{"formula": "PdZnAl", "sg": "I4mm", "xc": "DFT (r2SCAN)", "width of hyperbolic range [eV]": 0.00, "mean interband ε2 from 800 to 2500 nm": 16}
{"formula": "CrRh₂Zn", "sg": "P4/mmm", "xc": "DFT (r2SCAN)", "energy of formation [eV/atom]": -0.31}